According to r²SCAN+rVV10, orthorhombic chromium monoboride (010) on cubic magnesium oxide (100) (remark: this method failed a lab check: work of separation) has a work of separation (WoS) of 3.11 J m-2.
According to r²SCAN+rVV10, orthorhombic titanium monosilicide (110) on cubic potassium sulfide (110) (remark: this method failed a lab check: work of separation) has a work of separation (WoS) of 1.24 J m-2.
According to r²SCAN+rVV10, cubic lithium fluoride (100) on rhombohedral IGZO (11-20) has a work of separation (WoS) of 0.564 J m-2, a shortest film–substrate distance of 2.05 angstrom and an interfacial dipole energy of -0.697 eV.
According to r²SCAN+rVV10, tetragonal copper aluminum disulfide (101) on cubic barium magnesium tungstate (110) has a work of separation (WoS) of 0.806 J m-2, a shortest film–substrate distance of 1.77 angstrom and an interfacial dipole energy of 1.97 eV.
According to r²SCAN+rVV10, trigonal hafnium disulfide (0001) on cubic hafnium oxide (111), lattice match 2 has a work of separation (WoS) of 0.313 J m-2, a shortest film–substrate distance of 2.94 angstrom and an interfacial dipole energy of -0.0163 eV.
At the r²SCAN+rVV10 level, cubic lithium fluoride (100) on tetragonal InGaP₂ (001) [zincblende (100)] shows a work of separation (WoS) of 0.372 J m-2, a shortest film–substrate distance of 2.20 angstrom and an interfacial dipole energy of -1.40 eV.
At the r²SCAN+rVV10 level, hexagonal PtSn (10-10) on tetragonal AlInP₂ (112) [zincblende (110)] (remark: this method failed a lab check: work of separation) shows a work of separation (WoS) of 1.69 J m-2.
At the r²SCAN+rVV10 level, cubic silicon (111) on orthorhombic Cd₂GeAs₄ (100) shows a work of separation (WoS) of 1.77 J m-2, a shortest film–substrate distance of 2.37 angstrom and an interfacial dipole energy of -0.0185 eV.
At the r²SCAN+rVV10 level, Pm-3m NbRh3(100) on P-3m1 Mg3Sb2(0001) (remark: this method failed a lab check: work of separation) shows a work of separation (WoS) of 3.05 J m-2.
According to r²SCAN+rVV10, cubic lithium (100) on cubic zirconium nitride (100) has a work of separation (WoS) of 1.50 J m-2, a shortest film–substrate distance of 1.98 angstrom and a contact potential difference (CPD) of 0.903 eV.
At the r²SCAN+rVV10 level, titanium dioxide (112) (I4₁/amd) on tetragonal silver pertechnetate (001) shows a work of separation (WoS) of 1.22 J m-2, a shortest film–substrate distance of 2.18 angstrom and an interfacial dipole energy of 0.944 eV.
At the r²SCAN+rVV10 level, orthorhombic zirconia (210) on hexagonal gallium nitride (11-20) shows a work of separation (WoS) of 1.59 J m-2, a shortest film–substrate distance of 1.91 angstrom and an interfacial dipole energy of -0.517 eV.
According to r²SCAN+rVV10, R-3c Al2O3(01-12) on P2/c ScTaO4(010) has a work of separation (WoS) of 2.40 J m-2, a shortest film–substrate distance of 1.88 angstrom and an interfacial dipole energy of 0.706 eV.
According to r²SCAN+rVV10, cubic potassium zinc fluoride (100) on orthorhombic barium titanate (100) has a work of separation (WoS) of 2.01 J m-2, a shortest film–substrate distance of 1.98 angstrom and an interfacial dipole energy of 2.55 eV.
At the r²SCAN+rVV10 level, orthorhombic lanthanum lutetium oxide (100) on orthorhombic lanthanum indate (100) shows a work of separation (WoS) of 2.84 J m-2, a shortest film–substrate distance of 2.17 angstrom and an interfacial dipole energy of -0.408 eV.
At the r²SCAN+rVV10 level, cubic yttrium antimonide (100) on cubic calcium oxide (100), lattice match 2 (remark: this method failed a lab check: work of separation) shows a work of separation (WoS) of 0.639 J m-2.
At the r²SCAN+rVV10 level, P63/mmc BN(0001) on I4/mmm Ca2ZnN2(001), fit 2 shows a work of separation (WoS) of 0.381 J m-2, a shortest film–substrate distance of 2.93 angstrom and an interfacial dipole energy of -0.0622 eV.
According to r²SCAN+rVV10, cubic strontium chloride (110) on rhombohedral RbSmO₂ (10-14) has a work of separation (WoS) of 0.577 J m-2, a shortest film–substrate distance of 2.39 angstrom and an interfacial dipole energy of 1.08 eV.
According to r²SCAN+rVV10, tetragonal zinc fluoride (100) on cubic calcium telluride (100), lattice match 2 has a work of separation (WoS) of 0.718 J m-2, a shortest film–substrate distance of 2.16 angstrom and an interfacial dipole energy of 1.75 eV.
According to r²SCAN+rVV10, orthorhombic yttrium fluoride (101) on monoclinic bismuth dioxide (111) has a work of separation (WoS) of 0.894 J m-2, a shortest film–substrate distance of 2.20 angstrom and an interfacial dipole energy of -0.0836 eV.
According to r²SCAN+rVV10, tetragonal lanthanum oxybromide (001) on hexagonal molybdenum ditelluride (0001) has a work of separation (WoS) of 0.239 J m-2, a shortest film–substrate distance of 3.84 angstrom and an interfacial dipole energy of -0.108 eV.
According to r²SCAN+rVV10, rhombohedral cesium oxide (10-14) on cubic cesium lead chloride (100) has a work of separation (WoS) of 0.767 J m-2, a shortest film–substrate distance of 2.09 angstrom and an interfacial dipole energy of -1.72 eV.
According to r²SCAN+rVV10, tetragonal MnIr (112) on cubic strontium titanate (110) (remark: this method failed a lab check: work of separation) has a work of separation (WoS) of 1.72 J m-2.
At the r²SCAN+rVV10 level, cubic cadmium telluride (111)B on trigonal calcium magnesium nitride (0001) shows a work of separation (WoS) of 0.787 J m-2, a shortest film–substrate distance of 2.16 angstrom and an interfacial dipole energy of 0.834 eV.